DFT results

Task: estimate the DFT-HSE06 result for alpha-GeTe [R3m].
Answer: calculated maximum gap around the Fermi energy 0.886 eV and calculated HOMO-LUMO energy gap ΔEHL 0.886 eV
In experiments on it, the optical gap is 0.8 eV (crystalline, approximate absorption edge, probably Burstein-shifted above the true gap).